First-principles data

[B3LYP-D4/C-PCM with 12 explicit outer waters] aqueous [Ga(C6H4NO2)(H2O)4]²⁺, octahedral, singlet, ligand bound by 1 carboxyl O and 1 ring N; ligand, in any protonation state: picolinate: average Ga–O bond distance for coordinated carboxy groups = 1.970 Å, average Ga–N bond distance to the ligand ring = 2.057 Å, mean gallium–oxygen distance for inner-sphere water ligands = 2.013 Å, number of H-bonds donated to outer-shell waters = 8, no. of H-bonds accepted from outer H₂O = 2
[B3LYP-D4/C-PCM with 12 explicit outer waters] [Ga(C2O4)2(H2O)2]⁻(aq), octahedral, singlet, ligand bound by 4 carboxyl O; ligand, in any protonation state: oxalate: average Ga–O bond distance for coordinated carboxy groups = 1.991 Å, mean gallium–oxygen distance for inner-sphere water ligands = 1.994 Å, number of H-bonds donated to outer-shell waters = 4, no. of H-bonds accepted from outer H₂O = 7
[B3LYP-D4/C-PCM with 12 explicit outer waters] aqueous [Ga(C2H4NO2)2(H2O)2]⁺, octahedral, singlet, ligand bound by 2 amine N and 2 carboxyl O; ligand, in any protonation state: glycinate: average Ga–O bond distance for coordinated carboxy groups = 1.997 Å, ⟨r(Ga–N_amine)⟩ = 2.064 Å, mean gallium–oxygen distance for inner-sphere water ligands = 2.019 Å, number of H-bonds donated to outer-shell waters = 7, no. of H-bonds accepted from outer H₂O = 4
[B3LYP-D4/C-PCM with 12 explicit outer waters] [Ga(C2HO4)(H2O)5]²⁺ in aqueous solution, octahedral, singlet, ligand bound by 1 carboxyl O, protonated at carboxyl O; ligand, in any protonation state: oxalate: average Ga–O bond distance for coordinated carboxy groups = 1.988 Å, mean gallium–oxygen distance for inner-sphere water ligands = 1.994 Å, number of H-bonds donated to outer-shell waters = 9, no. of H-bonds accepted from outer H₂O = 1
[B3LYP-D4/C-PCM with 12 explicit outer waters] aqueous species Ga(C2O4)(H2O)4⁺, octahedral, singlet, ligand bound by 2 carboxyl O; ligand, in any protonation state: oxalate: average Ga–O bond distance for coordinated carboxy groups = 1.996 Å, mean gallium–oxygen distance for inner-sphere water ligands = 1.991 Å, number of H-bonds donated to outer-shell waters = 8, no. of H-bonds accepted from outer H₂O = 3